Simulation summary

| Formula | Space group | Method | Remark | Adsorption energy of COOH by BEEF-vdW [eV] | Adsorption energy of COOH less that of HCOO by BEEF-vdW [eV] | Adsorption energy of HCOO by BEEF-vdW [eV] |
|---|---|---|---|---|---|---|
| Cu12Ga3Ge(114) surface | P4/mmm, tetragonal | BEEF-vdW, on RPBE's structures | relaxed again to a volume 8% larger than its try's | -0.15 | 0.74 | -0.89 |